Relaxed structures from a DFT study of interstitial O at the Si core of the Frank partial of vacancy type in SiC (P63mc)

They can include metastable forms and reference structures, such as a clean host or a free molecule. Learned potentials proposed many of the starting structures, and made any amorphous part.

The defect in the dipole's cell (C360OSi360), relaxed in r2SCAN:
721
Lattice="15.9459 -19.0004 0.0069 16.0182 19.0004 0.1043 0 0 12.3107" pbc="T T T"
C 15.938 -9.068 0.033
C 21.254 -8.995 0.05
Si 19.473 -8.437 0.047
C 14.193 -6.485 0.048
C 19.477 -6.551 0.066
Si 15.978 -5.929 0.064
Si 21.231 -5.874 0.071
C 16.023 -4.059 0.097
C 21.243 -4.013 0.084
C 10.705 -3.706 0.065
Si 17.785 -3.439 0.1
Si 12.543 -3.335 0.098
Si 22.981 -3.343 0.072
C 17.857 -1.566 0.135
C 23.059 -1.488 0.084
Si 16.12 -0.936 0.148
Si 21.309 -0.93 0.149
C 8.988 2.865 0.119
C 19.505 3.419 0.132
Si 21.268 3.975 0.118
Si 16.032 4.056 0.141
C 10.691 5.604 0.114
Si 7.121 5.746 0.067
C 21.287 5.84 0.093
C 16.013 5.929 0.115
Si 12.46 6.373 0.115
Si 17.773 6.57 0.106
C 7.13 7.653 0.066
C 12.471 8.251 0.096
C 17.771 8.462 0.087
Si 10.662 8.678 0.088
Si 15.995 9.077 0.09
C 10.666 10.559 0.071
C 12.684 -1.51 0.177
Si 10.974 -0.87 0.229
C 16.119 0.929 0.177
C 21.346 0.914 0.223
Si 14.385 1.55 0.197
Si 19.568 1.551 0.181
C 14.294 3.41 0.154
Si 10.733 3.745 0.15
C 11.039 0.918 0.288
Si 9.219 1.024 0.396
Si 6.355 0.231 1.228
C 7.995 -3.317 1.409
Si 4.457 -2.305 1.427
C 4.494 -0.356 1.355
C 25.341 0.394 1.399
C 16.796 -16.747 1.485
C 18.626 -14.197 1.527
C 13.247 -14.028 1.512
Si 15.044 -13.481 1.522
C 15.049 -11.563 1.547
C 9.735 -11.093 1.524
Si 13.293 -10.813 1.542
C 7.946 -8.387 1.502
Si 11.514 -8.144 1.541
C 6.164 -5.674 1.481
Si 7.968 -5.223 1.465
C 2.628 -2.9 1.458
Si 24.225 -1.122 1.526
Si 0.806 0.328 1.452
C 6.351 2.285 1.483
Si 2.673 2.881 1.479
Si 20.412 -13.517 1.551
C 20.406 -11.587 1.576
Si 18.612 -10.995 1.565
C 18.599 -9.096 1.581
C 13.268 -8.923 1.558
C 23.927 -8.75 1.603
Si 16.831 -8.455 1.578
Si 22.119 -8.311 1.596
C 16.842 -6.566 1.6
C 22.116 -6.444 1.607
C 11.517 -6.263 1.557
Si 18.607 -5.939 1.608
Si 13.336 -5.83 1.589
Si 23.867 -5.727 1.606
C 18.639 -4.067 1.632
C 13.392 -3.982 1.632
C 23.842 -3.914 1.603
Si 15.175 -3.418 1.641
Si 20.388 -3.41 1.633
Si 9.813 -3.01 1.607
Si 25.492 -2.997 1.587
C 29.123 -2.935 1.599
C 30.928 -0.3 1.582
Si 27.255 0.506 1.561
C 27.393 2.525 1.581
Si 29.211 3.034 1.593
Si 8.039 3.308 1.632
Si 23.917 3.766 1.559
C 8.032 5.218 1.619
C 23.95 5.626 1.581
C 18.646 5.928 1.645
Si 25.765 6.012 1.611
Si 9.779 6.095 1.645
Si 20.423 6.501 1.629
C 9.8 7.979 1.629
Si 7.985 8.371 1.607
C 15.126 8.421 1.632
C 20.422 8.386 1.616
Si 23.998 8.723 1.609
Si 13.333 8.938 1.631
Si 18.659 9.076 1.622
C 13.324 10.838 1.614
C 18.644 10.975 1.609
Si 11.515 11.291 1.611
Si 22.203 11.416 1.603
Si 16.861 11.633 1.609
C 11.504 13.203 1.606
C 16.842 13.556 1.595
Si 13.224 14.085 1.6
Si 18.639 14.175 1.586
Si 14.985 16.76 1.582
C 15.267 -1.554 1.684
C 20.459 -1.547 1.678
Si 13.541 -0.915 1.713
Si 18.712 -0.94 1.679
C 13.562 0.926 1.744
C 18.712 0.926 1.711
Si 16.965 1.562 1.706
C 11.679 3.321 1.7
C 22.119 3.347 1.661
C 16.901 3.438 1.679
Si 13.409 3.989 1.688
Si 18.649 4.052 1.669
C 13.373 5.84 1.657
Si 15.127 6.535 1.651
C 9.944 -1.179 1.797
Si 11.823 1.506 1.801
Si 22.205 1.501 1.838
C 8.76 -0.069 2.044
C 7.28 -0.56 2.614
Si 24.499 1.256 2.832
Si 7.179 -2.51 2.904
Si 3.57 0.306 2.932
C 14.055 -16.688 3.027
Si 15.884 -16.094 3.029
Si 8.847 -7.848 3.041
C 8.83 -5.949 3.021
Si 5.312 -4.947 3.013
C 5.344 -3.003 2.976
C 1.728 -0.323 2.978
C 3.592 2.239 3.01
Si 5.408 2.908 3.032
C 15.922 -14.169 3.057
Si 17.72 -13.554 3.069
Si 12.39 -13.293 3.053
C 17.722 -11.635 3.097
C 12.388 -11.379 3.074
Si 15.947 -10.966 3.091
Si 21.267 -10.887 3.123
Si 10.641 -10.566 3.065
C 15.937 -9.071 3.11
C 21.253 -9 3.13
C 10.602 -8.675 3.073
Si 14.179 -8.363 3.103
Si 19.474 -8.436 3.126
Si 24.801 -8.048 3.145
C 14.193 -6.486 3.126
C 19.479 -6.548 3.144
C 24.803 -6.179 3.143
Si 15.979 -5.929 3.142
Si 21.234 -5.87 3.148
Si 10.658 -5.57 3.095
Si 26.522 -5.27 3.144
C 10.704 -3.707 3.143
Si 22.99 -3.326 3.136
C 26.49 -3.336 3.135
Si 28.165 -2.335 3.131
C 23.157 -1.43 3.108
C 28.094 -0.273 3.114
Si 29.983 0.358 3.116
C 24.718 3.077 3.095
Si 26.559 3.323 3.125
C 5.388 4.871 3.083
C 26.611 5.248 3.145
Si 7.121 5.745 3.145
Si 23.085 6.317 3.131
C 7.13 7.652 3.144
C 23.082 8.197 3.144
C 10.666 10.557 3.149
C 21.306 10.845 3.143
Si 19.54 11.586 3.144
C 14.151 13.493 3.14
C 19.528 13.507 3.128
Si 15.931 14.189 3.134
C 15.907 16.118 3.121
Si 17.731 16.752 3.103
C 16.024 -4.059 3.174
C 21.249 -4.004 3.163
Si 17.786 -3.439 3.176
Si 12.542 -3.336 3.175
C 17.856 -1.566 3.211
Si 16.12 -0.936 3.223
Si 21.356 -0.919 3.208
C 16.123 0.929 3.244
C 8.988 2.865 3.196
C 14.294 3.41 3.229
C 19.5 3.419 3.21
Si 10.733 3.745 3.227
Si 21.262 3.982 3.195
Si 16.032 4.056 3.214
C 10.691 5.603 3.192
C 21.283 5.845 3.168
C 16.013 5.929 3.191
Si 12.46 6.373 3.192
Si 17.773 6.57 3.18
C 12.471 8.251 3.174
C 17.771 8.463 3.163
Si 10.663 8.677 3.166
Si 21.326 8.953 3.151
Si 15.995 9.078 3.166
C 15.977 10.981 3.151
Si 14.178 11.551 3.151
C 12.682 -1.511 3.253
Si 10.973 -0.87 3.306
C 21.282 0.912 3.331
Si 19.544 1.548 3.265
Si 14.386 1.55 3.269
C 11.037 0.918 3.364
Si 9.218 1.024 3.473
Si 6.355 0.231 4.306
C 4.494 -0.357 4.435
Si 7.968 -5.224 4.542
C 7.996 -3.318 4.487
C 2.629 -2.901 4.537
Si 4.457 -2.305 4.506
Si 0.792 0.325 4.528
C 25.257 0.453 4.466
C 16.788 -16.751 4.563
C 18.623 -14.2 4.604
C 13.238 -14.036 4.589
Si 15.036 -13.486 4.599
Si 20.41 -13.519 4.629
C 15.045 -11.568 4.624
C 9.734 -11.099 4.599
Si 18.611 -10.997 4.642
Si 13.289 -10.82 4.618
C 13.266 -8.928 4.634
C 7.946 -8.387 4.579
Si 11.514 -8.145 4.618
C 11.517 -6.263 4.634
C 6.164 -5.675 4.558
Si 24.221 -1.111 4.628
Si 27.186 0.53 4.613
C 6.352 2.285 4.561
Si 2.669 2.878 4.557
Si 23.884 3.788 4.647
C 20.404 -11.589 4.654
C 18.599 -9.097 4.658
C 23.926 -8.753 4.681
Si 16.83 -8.456 4.655
Si 22.119 -8.311 4.673
C 16.842 -6.567 4.677
C 22.117 -6.443 4.684
Si 18.607 -5.939 4.686
Si 13.336 -5.83 4.667
Si 23.865 -5.719 4.68
C 18.64 -4.066 4.709
C 13.391 -3.982 4.709
C 23.84 -3.9 4.678
Si 15.173 -3.418 4.717
Si 20.39 -3.409 4.708
Si 9.813 -3.01 4.685
Si 25.491 -2.981 4.68
C 29.107 -2.933 4.675
C 20.48 -1.548 4.737
Si 18.719 -0.94 4.747
C 30.896 -0.305 4.657
C 27.371 2.52 4.662
Si 29.193 3.027 4.672
Si 8.039 3.307 4.71
C 22.093 3.357 4.744
Si 18.64 4.056 4.743
C 8.032 5.217 4.697
C 23.938 5.638 4.664
C 13.374 5.84 4.734
C 18.643 5.932 4.72
Si 25.759 6.001 4.685
Si 9.78 6.095 4.723
Si 15.128 6.536 4.727
Si 20.417 6.511 4.703
C 9.8 7.978 4.707
Si 7.984 8.37 4.685
C 15.126 8.422 4.709
C 20.42 8.392 4.692
Si 23.997 8.722 4.685
Si 13.332 8.94 4.709
Si 18.658 9.078 4.698
C 13.321 10.841 4.692
C 18.643 10.976 4.686
Si 11.512 11.296 4.685
Si 22.203 11.415 4.68
Si 16.86 11.634 4.687
C 11.496 13.213 4.676
C 16.842 13.556 4.674
Si 13.218 14.089 4.676
Si 18.639 14.174 4.664
Si 14.971 16.756 4.659
C 15.262 -1.554 4.757
Si 13.538 -0.915 4.788
C 13.561 0.927 4.817
C 18.682 0.925 4.787
Si 16.948 1.562 4.782
C 11.678 3.321 4.777
C 16.893 3.439 4.755
Si 13.409 3.989 4.764
C 9.945 -1.179 4.875
Si 11.823 1.507 4.876
Si 22.156 1.512 4.92
C 8.761 -0.069 5.122
C 7.281 -0.56 5.691
Si 7.179 -2.51 5.982
Si 3.566 0.306 6.008
Si 24.458 1.265 5.951
C 14.042 -16.689 6.104
Si 15.876 -16.097 6.106
C 15.917 -14.171 6.134
Si 17.717 -13.556 6.146
Si 12.384 -13.297 6.131
Si 10.639 -10.567 6.141
C 10.601 -8.676 6.15
Si 8.846 -7.85 6.119
C 8.83 -5.95 6.098
Si 5.312 -4.947 6.091
C 5.345 -3.003 6.053
C 1.717 -0.324 6.055
C 3.591 2.237 6.086
Si 5.408 2.907 6.109
C 17.72 -11.636 6.174
C 12.386 -11.382 6.153
Si 15.945 -10.968 6.168
Si 21.267 -10.887 6.2
C 15.936 -9.073 6.186
C 21.253 -9 6.207
Si 14.178 -8.364 6.179
Si 19.474 -8.437 6.203
Si 24.801 -8.049 6.22
C 14.192 -6.487 6.203
C 19.478 -6.549 6.222
C 24.801 -6.18 6.217
Si 15.977 -5.93 6.218
Si 21.233 -5.872 6.225
Si 10.658 -5.571 6.172
Si 26.52 -5.272 6.221
C 21.245 -4.007 6.241
C 10.705 -3.707 6.22
Si 22.983 -3.327 6.214
C 26.483 -3.34 6.223
Si 28.147 -2.329 6.211
C 23.141 -1.428 6.195
C 28.032 -0.266 6.19
Si 29.948 0.359 6.194
C 24.695 3.086 6.176
Si 26.542 3.322 6.204
C 5.387 4.871 6.16
C 26.603 5.246 6.223
Si 7.121 5.745 6.223
C 21.274 5.862 6.243
Si 23.075 6.333 6.21
C 7.129 7.652 6.221
C 23.079 8.207 6.221
C 17.771 8.464 6.241
Si 10.663 8.676 6.242
Si 21.323 8.957 6.229
Si 15.994 9.078 6.244
C 10.666 10.556 6.224
C 21.305 10.847 6.222
C 15.976 10.982 6.229
Si 14.176 11.552 6.228
Si 19.54 11.587 6.222
C 14.148 13.496 6.216
C 19.529 13.507 6.205
Si 15.929 14.19 6.211
C 15.901 16.12 6.198
Si 17.726 16.752 6.18
C 16.021 -4.06 6.25
Si 17.783 -3.44 6.251
Si 12.543 -3.335 6.253
C 17.848 -1.568 6.275
C 12.684 -1.51 6.332
Si 16.113 -0.935 6.294
Si 21.338 -0.922 6.281
C 16.107 0.93 6.32
Si 14.377 1.551 6.346
Si 19.505 1.553 6.334
C 8.989 2.865 6.274
C 14.291 3.41 6.307
C 19.483 3.424 6.286
Si 10.734 3.745 6.305
Si 21.236 4.006 6.268
Si 16.029 4.058 6.292
C 10.692 5.603 6.269
C 16.012 5.93 6.268
Si 12.461 6.373 6.27
Si 17.773 6.572 6.258
C 12.472 8.251 6.251
Si 10.975 -0.869 6.384
C 11.04 0.919 6.442
C 21.232 0.911 6.394
Si 9.22 1.024 6.551
Si 6.355 0.231 7.383
C 4.493 -0.357 7.51
C 16.789 -16.75 7.637
C 6.164 -5.674 7.636
Si 7.969 -5.224 7.62
C 7.996 -3.318 7.564
C 2.628 -2.901 7.613
Si 4.457 -2.306 7.582
Si 0.784 0.327 7.605
C 25.204 0.451 7.612
C 6.352 2.285 7.638
Si 2.67 2.879 7.633
C 18.624 -14.199 7.68
C 13.236 -14.034 7.668
Si 15.036 -13.485 7.677
Si 20.411 -13.518 7.706
C 15.045 -11.567 7.702
C 20.405 -11.588 7.731
C 9.734 -11.094 7.677
Si 18.611 -10.996 7.718
Si 13.289 -10.818 7.695
C 18.599 -9.097 7.735
C 13.267 -8.927 7.71
Si 16.83 -8.456 7.731
C 7.945 -8.387 7.658
Si 11.514 -8.145 7.695
C 11.517 -6.263 7.711
Si 13.336 -5.83 7.744
Si 24.191 -1.127 7.729
C 30.875 -0.301 7.735
Si 27.147 0.541 7.729
C 27.362 2.522 7.738
Si 29.188 3.028 7.749
Si 23.868 3.818 7.718
C 23.932 5.659 7.74
C 11.502 13.201 7.746
Si 18.639 14.174 7.741
Si 14.965 16.761 7.736
C 23.926 -8.752 7.758
Si 22.118 -8.311 7.75
C 16.84 -6.568 7.754
C 22.115 -6.445 7.762
Si 18.604 -5.941 7.763
Si 23.865 -5.727 7.754
C 18.632 -4.07 7.786
C 13.392 -3.981 7.787
C 23.837 -3.912 7.751
Si 15.175 -3.417 7.795
Si 20.379 -3.416 7.782
Si 9.814 -3.01 7.763
Si 25.485 -2.993 7.77
C 29.102 -2.922 7.753
C 15.267 -1.553 7.837
C 20.433 -1.557 7.789
Si 18.69 -0.938 7.814
Si 8.039 3.307 7.788
C 16.888 3.441 7.834
C 22.068 3.394 7.806
Si 13.409 3.989 7.844
Si 18.634 4.06 7.824
C 8.032 5.217 7.774
C 13.374 5.84 7.813
C 18.642 5.934 7.8
Si 25.757 6.009 7.763
Si 9.78 6.095 7.8
Si 15.128 6.535 7.806
Si 20.417 6.512 7.787
C 9.8 7.978 7.784
Si 7.985 8.37 7.762
C 15.127 8.421 7.787
C 20.42 8.393 7.773
Si 23.996 8.722 7.765
Si 13.333 8.938 7.787
Si 18.658 9.078 7.777
C 13.323 10.837 7.769
C 18.643 10.976 7.764
Si 11.515 11.289 7.759
Si 22.203 11.415 7.759
Si 16.86 11.634 7.765
C 16.842 13.556 7.75
Si 13.216 14.09 7.753
Si 13.541 -0.914 7.868
C 13.563 0.927 7.9
C 18.652 0.928 7.858
Si 22.072 1.548 7.941
Si 16.929 1.564 7.858
C 11.679 3.321 7.856
C 9.946 -1.178 7.953
Si 11.824 1.507 7.956
C 8.761 -0.068 8.2
C 7.281 -0.56 8.769
Si 24.232 1.356 8.937
C 5.345 -3.003 9.13
Si 7.179 -2.51 9.059
C 1.72 -0.323 9.127
Si 3.568 0.306 9.083
C 14.058 -16.676 9.177
Si 15.886 -16.091 9.181
C 15.924 -14.165 9.21
Si 17.721 -13.552 9.222
Si 12.39 -13.286 9.211
C 12.388 -11.374 9.231
Si 15.949 -10.962 9.244
Si 10.64 -10.565 9.219
C 10.601 -8.674 9.228
Si 8.847 -7.848 9.197
C 8.831 -5.949 9.176
Si 5.312 -4.947 9.168
C 23.027 -1.492 9.218
C 3.591 2.239 9.162
Si 5.408 2.908 9.186
C 24.704 3.111 9.226
C 5.388 4.871 9.238
C 17.723 -11.634 9.251
Si 21.268 -10.885 9.279
C 15.937 -9.069 9.262
C 21.254 -8.996 9.287
Si 14.179 -8.362 9.255
Si 19.472 -8.438 9.281
Si 24.8 -8.047 9.3
C 19.476 -6.552 9.3
C 14.193 -6.485 9.28
C 24.802 -6.176 9.296
Si 15.977 -5.929 9.296
Si 21.229 -5.876 9.303
Si 10.658 -5.57 9.25
Si 26.532 -5.297 9.289
C 16.022 -4.059 9.329
C 21.236 -4.016 9.319
C 10.705 -3.706 9.298
Si 17.783 -3.439 9.332
C 26.504 -3.38 9.289
Si 12.544 -3.335 9.331
Si 22.97 -3.345 9.28
Si 28.145 -2.325 9.296
Si 21.264 -0.927 9.319
C 27.999 -0.231 9.304
Si 29.945 0.375 9.283
Si 26.553 3.339 9.27
C 26.607 5.259 9.3
C 10.691 5.603 9.347
Si 7.121 5.745 9.3
C 16.013 5.93 9.348
C 21.277 5.856 9.331
Si 23.08 6.323 9.299
Si 12.46 6.373 9.348
Si 17.773 6.571 9.339
C 7.13 7.652 9.299
C 23.081 8.201 9.305
C 12.471 8.251 9.329
C 17.772 8.463 9.321
Si 10.663 8.677 9.32
Si 21.325 8.954 9.31
Si 15.995 9.077 9.323
C 10.666 10.558 9.302
C 21.305 10.846 9.3
C 15.977 10.981 9.307
Si 14.177 11.55 9.304
Si 19.54 11.586 9.3
C 14.148 13.494 9.291
C 19.528 13.507 9.283
Si 15.929 14.19 9.286
C 15.903 16.12 9.271
Si 17.728 16.752 9.255
C 17.854 -1.565 9.362
C 12.685 -1.51 9.41
Si 16.118 -0.934 9.379
C 16.116 0.931 9.41
C 21.179 0.911 9.43
Si 14.382 1.551 9.43
Si 19.479 1.555 9.4
C 8.989 2.864 9.352
C 14.292 3.41 9.387
C 19.482 3.426 9.366
Si 10.734 3.745 9.384
Si 21.243 3.999 9.354
Si 16.03 4.057 9.374
Si 10.975 -0.87 9.462
C 11.04 0.918 9.521
Si 9.22 1.024 9.629
Si 6.355 0.231 10.46
C 7.996 -3.317 10.642
C 4.493 -0.356 10.587
C 16.794 -16.747 10.715
C 13.265 -13.999 10.746
C 7.946 -8.386 10.736
C 6.164 -5.674 10.714
Si 7.968 -5.223 10.698
C 2.628 -2.901 10.69
Si 4.457 -2.305 10.659
Si 0.796 0.329 10.676
C 23.814 0.823 10.702
C 6.351 2.285 10.716
Si 2.672 2.881 10.711
C 18.625 -14.197 10.758
Si 15.054 -13.466 10.754
Si 20.412 -13.517 10.784
C 15.056 -11.553 10.779
C 20.405 -11.588 10.809
C 9.733 -11.094 10.755
Si 18.612 -10.995 10.797
Si 13.295 -10.812 10.772
C 18.598 -9.097 10.813
C 13.268 -8.922 10.788
C 23.927 -8.751 10.836
Si 16.83 -8.455 10.809
Si 22.124 -8.302 10.828
Si 11.514 -8.143 10.773
C 16.84 -6.567 10.832
C 22.128 -6.427 10.84
C 11.517 -6.262 10.789
Si 18.604 -5.94 10.841
Si 13.336 -5.83 10.822
Si 23.881 -5.693 10.835
C 23.879 -3.846 10.831
Si 9.814 -3.01 10.841
Si 25.578 -3.026 10.833
C 29.115 -2.932 10.825
O 25.354 -1.398 10.809
Si 23.772 -0.95 10.787
C 30.904 -0.299 10.803
C 27.44 2.626 10.806
Si 29.237 3.076 10.819
Si 23.904 3.765 10.812
C 23.942 5.626 10.83
Si 25.76 6.009 10.841
Si 7.984 8.371 10.84
Si 23.997 8.724 10.844
C 13.325 10.836 10.847
C 18.644 10.976 10.842
Si 11.516 11.288 10.84
Si 22.203 11.415 10.837
Si 16.86 11.633 10.842
C 11.502 13.199 10.83
C 16.842 13.556 10.827
Si 13.22 14.085 10.829
Si 18.639 14.174 10.818
Si 14.977 16.761 10.809
C 18.635 -4.067 10.865
C 13.392 -3.981 10.865
Si 15.175 -3.417 10.874
Si 20.383 -3.412 10.865
C 15.267 -1.553 10.918
C 20.458 -1.547 10.895
Si 13.542 -0.915 10.947
Si 18.705 -0.938 10.908
Si 27.249 0.658 10.943
Si 22.099 1.491 10.936
Si 16.95 1.563 10.95
Si 8.039 3.308 10.865
C 11.679 3.321 10.934
C 22.106 3.339 10.883
C 16.894 3.439 10.916
Si 13.409 3.989 10.922
Si 18.641 4.056 10.906
C 8.032 5.218 10.852
C 13.374 5.84 10.891
C 18.644 5.931 10.881
Si 9.779 6.095 10.878
Si 15.128 6.535 10.885
Si 20.419 6.507 10.87
C 9.8 7.979 10.862
C 15.127 8.421 10.865
C 20.421 8.39 10.853
Si 13.333 8.937 10.864
Si 18.658 9.077 10.856
C 9.945 -1.179 11.031
C 13.563 0.927 10.98
C 18.687 0.928 10.958
Si 11.824 1.506 11.035
C 8.761 -0.069 11.277
C 7.281 -0.56 11.846
Si 25.075 1.216 12.008
Si 7.179 -2.51 12.137
Si 5.312 -4.947 12.246
C 5.345 -3.002 12.208
C 1.725 -0.321 12.205
Si 3.57 0.307 12.161
C 3.592 2.239 12.241
C 14.068 -16.675 12.256
Si 15.891 -16.087 12.262
C 15.928 -14.162 12.289
Si 17.724 -13.551 12.302
Si 12.408 -13.271 12.287
C 17.724 -11.633 12.33
C 12.396 -11.365 12.308
Si 15.951 -10.961 12.325
Si 10.642 -10.564 12.297
C 10.602 -8.674 12.306
Si 14.179 -8.361 12.335
Si 8.847 -7.848 12.275
C 8.831 -5.949 12.254
Si 10.658 -5.57 12.328
Si 5.408 2.909 12.264
C 24.773 3.049 12.32
C 5.388 4.872 12.316
C 15.906 16.12 12.349
Si 17.731 16.753 12.333
Si 21.268 -10.885 12.355
Si 24.801 -8.045 12.375
C 24.804 -6.173 12.373
Si 26.537 -5.291 12.384
C 26.517 -3.368 12.375
Si 28.188 -2.33 12.368
C 28.17 -0.26 12.377
Si 30.007 0.363 12.358
Si 26.602 3.393 12.362
C 26.628 5.288 12.384
Si 23.086 6.319 12.371
C 23.082 8.198 12.38
Si 21.326 8.954 12.387
C 21.306 10.845 12.378
C 15.977 10.981 12.384
Si 14.178 11.55 12.383
Si 19.54 11.586 12.377
C 14.15 13.493 12.37
C 19.528 13.507 12.36
Si 15.931 14.189 12.364
